First-principles data

Formula & Symmetry & System & Functional & Remark & Result \\
\hline
the aqueous oxidation of the Si-H bond of SiF3-H by H2O2 & - & 3 further explicit waters, etchant at 1 mol/L, multistep oxidation & B3LYP-D4/C-PCM & this method missed its lab check & ΔG at 25 °C from the lower to the upper of the two points defining the ωB97M-V barrier 55.7 kJ/mol \\
4H-SiC & P6_3mc & point defect Sb_Si, 4H polytype, hexagonal (h) Si site, charge +1, no free-carrier scattering, 1e20 defects/cm³, averaged over directions & r2SCAN + T-matrix and Boltzmann transport & this method missed its lab check on dopants that give free carriers; the defect's scattering is probably a little low & lattice thermal conductivity κ_L at room temperature including only the force-constant perturbation of the defect 363 W/m·K \\
wurtzite ZnO with Mg on 50% of the cation sites & - & (0001) film at -2% biaxial strain, one quasi-random Zn24Mg24O48 cell & r2SCAN meta-GGA & the same calculation in r2SCAN+rVV10 missed its lab check & in-plane optical dielectric constant (perpendicular to c) 3.36; electronic dielectric constant along [0001] 3.46 \\
elementary step CH3CH2CH2* + * → CH3CH2CH* + H* on Ir(211) & - & - & harmonic transition-state theory on r2SCAN+rVV10//rev-vdW-DF2 & the same calculation in rev-vdW-DF2 missed its lab check on barriers & log10 k_fwd (s⁻¹) at 200 °C 12.8; log10 k_fwd (s⁻¹) at 300 °C 12.9; log10 k_fwd (s⁻¹) at 400 °C 13.0; base-10 logarithm of the per-site reverse rate constant in s⁻¹ at 300 °C and unit coverages 7.4 \\